DFT results

r²SCAN predicts that a neutral In monovacancy in ordered In0.5Ga0.5P0.75As0.25 (space group Cmm2, No. 35) (periodic cell with 32 atoms) (remark: doubtful: the moment doesn't fit the electron count, so bands are partly filled on this k-mesh) has a theoretical maximum gap around the Fermi energy of 0.740 eV and a theoretical E_LUMO − E_HOMO of 0.000 eV.

HSE06@PBE predicts that C substituting for N (site 1 of 2) in β-Si3N4 (space group P63/m) (1 in 24) has a theoretical maximum gap around the Fermi energy of 2.827 eV, a theoretical E_LUMO − E_HOMO of 2.291 eV, a net spin magnetic moment per cell of 1 μ_B and a maximum site-projected spin moment of 0.225 μ_B. Experimentally, undoped Si3N4 (amorphous) has a band gap of 5.0 eV (298 K).